At the ωB97M-V//ωB97X-D3(BJ) level, gas-phase RhCl2Br fragmenting into RhCl2 and atomic bromine (remark: not checked against measurements; a ground state's spin is unsure) shows a bond dissociation energy at 0 K of 1.42 eV.

According to B2GP-PLYP-D3(BJ)//ωB97X-D3(BJ), the gas-phase dissociation SiH2(OEt) → SiH(OEt) + H (remark: not checked against measurements) has a bond dissociation energy at 0 K of 2.31 eV.

At the PBE0-D3(BJ)//ωB97X-D3(BJ) level, the gas-phase dissociation MoO2Cl(OtBu) → MoOCl(OtBu) + O (remark: not checked against measurements) shows a bond dissociation energy at 0 K of 6.15 eV.

At the PBE0-D3(BJ)//ωB97X-D3(BJ) level, the gas-phase dissociation HNsBu2 → NsBu2 + H (parent molecule: di-sec-butylamine) (remark: not checked against measurements) shows a bond dissociation energy at 0 K of 3.76 eV.

According to ωB97M-V//ωB97X-D3(BJ), the gas-phase atomization of NbCl to Nb + Cl (remark: not checked against measurements) has a bond dissociation energy at 0 K of 4.53 eV.

According to B2GP-PLYP-D3(BJ)//ωB97X-D3(BJ), gas-phase ReBr3 fragmenting into ReBr2 and atomic bromine (remark: not checked against measurements) has a bond dissociation energy at 0 K of 2.85 eV.

At the ωB97M-V//ωB97X-D3(BJ) level, the dissociation of gaseous MnCl(CO)2 into MnCl(CO) and CO (remark: not checked against measurements) shows a bond dissociation energy at 0 K of 0.61 eV.

At the ωB97M-V//ωB97X-D3(BJ) level, gas-phase SeH(NCO) fragmenting into Se(NCO) and atomic hydrogen (remark: not checked against measurements) shows a bond dissociation energy at 0 K of 2.95 eV.

At the r2SCAN-D4//ωB97X-D3(BJ) level, the gas-phase dissociation SiF2(NHtBu) → SiF(NHtBu) + F (remark: not checked against measurements) shows a bond dissociation energy at 0 K of 4.79 eV.

According to PBE0-D3(BJ)//ωB97X-D3(BJ), the gas-phase dissociation LaCl2(NEtMe) → LaCl(NEtMe) + Cl (remark: not checked against measurements) has a bond dissociation energy at 0 K of 5.36 eV.

According to B2GP-PLYP-D3(BJ)//ωB97X-D3(BJ), the gas-phase dissociation AsH(OMe) → As(OMe) + H (remark: not checked against measurements) has a bond dissociation energy at 0 K of 2.75 eV.

At the PBE0-D3(BJ)//ωB97X-D3(BJ) level, the gas-phase dissociation ZnMe2(NMe3) → ZnMe2 + NMe3 (remark: not checked against measurements) shows a bond dissociation energy at 0 K of 0.37 eV.